Computed values

Q: What does HSE06 on r²SCAN+rVV10 geometries give for MoS2, 6 layers, stacking sequence AbA/BcB/CaC/AbA/CaC/AbA (stacking listed bottom to top, anions in uppercase) (remark: not checked against measurements)?
A: The share of the valence band maximum on layer 6 from the bottom is 5 %, the conduction band minimum relative to the vacuum above (at K) is -4.367 eV, the share of the conduction band minimum on layer 1 from the bottom is 100 %, the share of the conduction band minimum on layer 2 from the bottom is 0.00 %, the share of the conduction band minimum on layer 3 from the bottom is 0.00 % and the share of the conduction band minimum on layer 4 from the bottom is 0.00 %.

Q: What does HSE06 on r²SCAN+rVV10 geometries give for a 6-layer stack of BN in Ab Ca Ab Bc Ca Ab stacking (stacking listed bottom to top, anions in uppercase) (remark: not checked against measurements)?
A: The share of the valence band maximum on layer 6 from the bottom is 0.00 %, the conduction band minimum relative to the vacuum above (at M) is -0.874 eV, the share of the conduction band minimum on layer 1 from the bottom is 0.00 %, the share of the conduction band minimum on layer 2 from the bottom is 2 %, the share of the conduction band minimum on layer 3 from the bottom is 9 % and the share of the conduction band minimum on layer 4 from the bottom is 24 %.